the vapour-phase ligand metathesis SiH2(CH3)2 + SiH4 → 2 SiH3CH3 was studied in CCSD(T)//ωB97X-D3(BJ) (remark: not checked against measurements), where its Δ‡H at 298 K (singlet PES, referenced to separated reactants) equals 297.1 kJ/mol. the exchange reaction Si(CH3)3(N(CH3)2) (g) + GeH4 (g) → SiH(CH3)2(N(CH3)2) (g) + GeH3CH3 (g) was studied in PBE0-D3(BJ)//ωB97X-D3(BJ) (remark: not checked against measurements), where its Δ‡H at 298 K (singlet PES, referenced to separated reactants) equals 301.3 kJ/mol. the gas-phase reaction SiCl3NH2 + NH3 → SiCl2(NH2)2 + HCl was studied in ωB97M-V//ωB97X-D3(BJ) (remark: this method missed its lab check on activation energies), where its Δ‡H at 298 K (singlet PES, referenced to separated reactants) equals 31.0 kJ/mol. Within ωB97M-V//ωB97X-D3(BJ), the ligand redistribution GeH2Cl2(g) + SiH4(g) → GeH3Cl(g) + SiH3Cl(g) (remark: not checked against measurements) is found to have a Δ‡H at 298 K (singlet PES, referenced to separated reactants) of 159.8 kJ/mol. the gas-phase reaction Si(CH3)3(NHSi(CH3)3) + Si(NH2)(OSiH3)3 → Si(CH3)3(NH2) + Si(CH3)3(NHSi(OSiH3)3) (second reactant: a molecular model of an amino group on oxide; surface modeled: silicon oxynitride) was studied in r²SCAN-D4//ωB97X-D3(BJ) (remark: not checked against measurements), where its Δ‡H at 298 K (singlet PES, referenced to separated reactants) equals 94.0 kJ/mol. the ligand redistribution RuCl4(g) + SiH2I2(g) → RuCl3I(g) + SiH2ClI(g) was studied in PW6B95-D3(BJ)//ωB97X-D3(BJ) (remark: not checked against measurements; a ground state's spin is unsure; part of the path wasn't followed, so the barrier may be higher), where its Δ‡H at 298 K (singlet PES, referenced to separated reactants) equals 52.3 kJ/mol. Within PBE0-D3(BJ)//ωB97X-D3(BJ), the gas-phase reaction SiH2I2 + H2O2 → SiH2IOOH + HI (remark: the same calculation in ωB97M-V missed its lab check on activation energies; part of the path wasn't followed, so the barrier may be higher) is found to have a Δ‡H at 298 K (singlet PES, referenced to separated reactants) of 46.7 kJ/mol. the ligand redistribution GeH4(g) + SiH2I2(g) → GeH3I(g) + SiH3I(g) was studied in CCSD(T)//ωB97X-D3(BJ) (remark: not checked against measurements; its basis overbinds saddles with such heavy atoms, so the barrier is probably too low), where its Δ‡H at 298 K (singlet PES, referenced to separated reactants) equals 182.3 kJ/mol. Within PBE0-D3(BJ)//ωB97X-D3(BJ), the RuF4 + CH3F abstraction channel of the gas-phase RuF5 + CH3 reaction (remark: the same calculation in ωB97M-V missed its lab check on activation energies) is found to have an activation enthalpy at 298 K (from separated reactants, quintet path) of -21.0 kJ/mol. Within ωB97M-V//ωB97X-D3(BJ), the gas-phase protolysis TaH(NH2)2Cp2 + NH3 → Ta(NH2)3Cp2 + H2 (remark: this method missed its lab check on activation energies) is found to have a Δ‡H at 298 K (singlet PES, referenced to separated reactants) of 92.4 kJ/mol. the gas-phase insertion Ni(tmeda)Cl2 + SiF2 → Ni(SiClF2)(tmeda)Cl (tmeda: tetramethylethylenediamine) was studied in r²SCAN-D4//ωB97X-D3(BJ) (remark: the same calculation in ωB97M-V missed its lab check on activation energies; spin-contaminated), where its Δ‡H at 298 K (singlet PES, referenced to separated reactants) equals 11.9 kJ/mol. Within PBE0-D3(BJ)//ωB97X-D3(BJ), the ligand redistribution YCl3(g) + SiH2I2(g) → YCl2I(g) + SiH2ClI(g) (remark: not checked against measurements) is found to have a Δ‡H at 298 K (singlet PES, referenced to separated reactants) of 1.6 kJ/mol.